DFT results

With r2SCAN+rVV10, we obtain for the etch step (*As)2(*AsF)GaF → the surface without it + GaF(g) (GaF leaving; once the site has reacted with 1 F2) on clean GaAs(110) surface (1.35 nm² slab model) (remark: a structure isn't fully relaxed; it's only for a move to another site; the saddle may be that of another motion; charges from the smooth valence density) a QTAIM charge of the reacting Ga atom in the transition state of 0.89 e.
Calculations on the etch step *GaF + HF(g) → *GaF-F + H (on 1 P) (HF splitting its H-F bond; once the site has reacted with 1 HF) on bare GaP(110) (1.25 nm² cell) with r2SCAN+rVV10 yield a q_Bader(Ga, reacting atom) at the TS of 1.46 e, a q_Bader(P, reacting atom) at the TS of -0.70 e, a q_Bader(F, reacting atom) at the TS of -0.76 e and a q_Bader(H, reacting atom) at the TS of 0.24 e.